CoP4O11 (P21/c) by r²SCAN+U -> cobalt 3d occupation number per atom 7.1, normalized first moment of the occupied Co 3d projected density of states about the VBM -2.04 eV, phosphorus 3p occupation number per atom 1.1, normalized first moment of the occupied P 3p projected density of states about the VBM -6.87 eV, oxygen 2p occupation number per atom 4.9, normalized first moment of the occupied O 2p projected density of states about the VBM -4.25 eV